Computed values

orthorhombic Gd₂Mg₂O₅ (space group Pnma) was studied in r²SCAN, where its D_calc equals 6.35 g/cm³, its formation energy with respect to competing phases equals 115 meV atom⁻¹ and its cohesive energy Ec equals 6.13 eV per atom.